Simulation summary

Fe2Pd3Au (P4/mmm, tetragonal) | TASK | magnetization M 1.24 Bohr magnetons per atom
LaPd2Al4Si (P4/nmm, tetragonal), Vac(Si)^0, pure-element reservoirs, 32-atom supercell | DFT-PBEsol | E_f 2.43 eV
Ru2Co3, (001) thin film, ~13 Å slab cut parallel to {110} of the cubic parent structure, with Pd occupying the outermost Ru sites | DFT-PBEsol | mean nearest-neighbour distance 2.427 Å | separation of the outermost nuclei along the surface normal 11.34 Å | minimum distance d_min from a substitution site to any atom in the rest of the slab 2.499 Å
V2NbMoTe8 (Pmm2, orthorhombic), Sn(V) (site 1 of 2), substitution level 1/4 | DFT (r2SCAN) | mean density of states in a window of roughly ±0.4 eV centred on EF 0.481 states/eV per atom | near-EF spin polarization 6.05 % | maximum atom-resolved spin moment 1.589 Bohr magnetons
Ca5Mg (P-6m2, hexagonal), Mg(Ca)^0 (site 2 of 3), 24-atom cell, Mg-rich growth conditions | hybrid DFT (HSE06) (remark: doubtful: it includes the strain energy of another functional's geometry) | E_f -0.05 eV
V5BGe3 (P63/mcm, hexagonal), Ti(V) (8-fold site), substitution level 1/20 | hybrid DFT (HSE06) | mean density of states in a window of roughly ±0.4 eV centred on EF 0.442 states/eV per atom
antiperovskite Co3SnC (Pm-3m, cubic), B(C), substitution level 1/7 | DFT (r2SCAN) (remark: doubtful) | substitutional energy -0.62 eV
WMo2Ru3 (11-20) surface (P-6m2, hexagonal), film thickness 5.5 Å | GAM | E_vac − EF 4.23 eV